Calculated properties

Crystal; System; Method; Remark; Strain energy relative to the stress-free cell [meV per formula unit]; Mean in-plane stress (positive if tensile) [GPa]
RP Ba3Hf2O7; (001) film at -2% biaxial strain, space group Ccce; PBEsol; not checked against measurements; 146.2; -5.8